Simulation summary

Task: estimate the DFT-HSE06 result for As substituting for N in Ag3NO3Se in R3c (1 in 4) (remark: doubtful: it includes the strain energy of another functional's geometry).
Answer: substitution energy -1.2 eV

Q: What does OFR2 give for a neutral indium vacancy (V_In) in cubic AgZn4In in F-43m, cubic (24-atom supercell, elemental reference states) (remark: doubtful: it includes the strain energy of another functional's geometry)?
A: The defect formation energy is 0.0 eV.

Task: estimate the DFT-PBEsol result for a (100) film of W2RuNi (about 8 Å thick ({110} on the underlying tetragonal axes)).
Answer: density of states within about 0.2 eV of the Fermi level 0.822 states/eV per atom

Task: estimate the SevenNet-0 (machine-learned potential) result for monoclinic Pt2NiCuAl6 in Cm, monoclinic.
Answer: bulk modulus 123 GPa

Task: estimate the r2SCAN+rVV10 result for the (010) surface of orthorhombic ScNbCo2Sb2 in Pmn21, orthorhombic (film 8.4 angstroms in thickness).
Answer: ionization potential 4.4 eV

Q: What does DFT-r2SCAN give for the (100) surface of tetragonal Ir3RhAl4 in I4/mmm, tetragonal (film 6.3 angstroms in thickness)?
A: The density of states within about 0.2 eV of the Fermi level is 0.488 states/eV per atom.

Q: What does SevenNet-l3i5 (machine-learned potential) give for monoclinic Bi2Ge2O7 in C2/m, monoclinic?
A: The volume is 15 Å³ per atom.

Task: estimate the DFT-HSE06 result for the (010) surface of orthorhombic Sc2ZrCoCu2Al3 in Amm2, orthorhombic (film 5.7 angstroms in thickness).
Answer: calculated band gap 0.0 eV

Q: What does r2SCAN+D3(BJ)-ATM give for a hafnium substitutional on molybdenum (Hf_Mo) in trigonal Mo2C in P-31m, trigonal (1/18 substitution)?
A: The density of states within about 0.4 eV of the Fermi level is 0.582 states/eV per atom.

Q: What does DFT-r2SCAN give for a film, in (0001) orientation, of Ti2VMo2 (roughly 14 angstroms thick, using the ordered phase's crystallographic axes, outermost titanium atoms replaced by scandium)?
A: The work function is 2.9 eV.

Q: What does DFT-HSE06 give for a palladium substitutional on tin (Pd_Sn) in A15 Nb3Sn in Pm-3n, cubic (1/8 substitution)?
A: The substitution energy is 0.7 eV.

Q: What does DFT-r2SCAN give for a neutral Mo vacancy (site 3 of 4) in TaMo3 in P4/mmm (32-atom cell)?
A: The mean outward shift of the defect site's first shell of neighbours is -0.019 Å and the largest shift of a host atom is 0.041 Å.

Task: estimate the BEEF-vdW result for monoclinic RhAuP2O8 in C2/m, monoclinic.
Answer: density of states within about 0.4 eV of the Fermi level 0.430 states/eV per atom

Q: What does DFT-HSE06 give for a copper substitutional on nickel (Cu_Ni) in cubic ZrFeNi4 in F-43m, cubic (1/16 substitution)?
A: The density of states within about 0.4 eV of the Fermi level is 0.484 states/eV per atom, the spin polarisation near the Fermi level is -25.21 %, the net spin moment of the cell is 18.05 μB and the largest spin moment on one atom is 3.369 μB.

Task: estimate the r2SCAN+D3(BJ) result for a sheet of Co2AsTe2 in P63/mmc (4 layers).
Answer: density of states within about 0.2 eV of the Fermi level 0.458 states/eV per atom

Q: What does rev-vdW-DF2 give for a 2D form of NbWS3Se?
A: The density of states within about 0.4 eV of the Fermi level is 0.430 states/eV per atom.

Task: estimate the DFT-HSE06 result for the (100) surface of orthorhombic GaAl3BAs5 in Imm2, orthorhombic (film 7.7 angstroms in thickness).
Answer: surface energy 0.7 J/m²

Q: What does DFT-r2SCAN give for the (110) surface of tetragonal CaSc4Zn5 in P4/mmm, tetragonal (film 7.1 angstroms in thickness)?
A: The mean distance to the nearest neighbour is 2.856 Å, the distance between the film's outermost nuclei is 5.677 Å and the shortest distance between two atoms is 2.783 Å.

Task: estimate the DFT-PBEsol result for the (100) surface of orthorhombic In2Sn5 in Immm, orthorhombic (film 8.4 angstroms in thickness).
Answer: density of states within about 0.2 eV of the Fermi level 0.484 states/eV per atom

Q: What does DFT-HSE06 give for orthorhombic ordered ZrTe0.25Se0.75 in Pmm2, orthorhombic?
A: The bulk modulus is 121 GPa.

Task: estimate the DFT-PBEsol result for AgHg2BSe4 in I-4.
Answer: bulk modulus 64 GPa

Q: What does DFT-PBEsol give for the (100) surface of orthorhombic Ga2BiSbO8 in Cmmm, orthorhombic (film 9.7 angstroms in thickness)?
A: The surface energy is 1.6 J/m².

Q: What does DFT-PBEsol give for the (110) surface of full-Heusler MnCo2Al (film 8.0 angstroms in thickness)?
A: The surface energy is 2.7 J/m².

Q: What does DFT-PBEsol give for a neutral zirconium antisite on the aluminum site (Zr_Al) (next to 9 Al, 4 Cu and 1 Zr) in monoclinic ZrCu5Al7 in C2, monoclinic (supercell size: 26 atoms)?
A: The density of states within about 0.4 eV of the Fermi level is 0.339 states/eV per atom.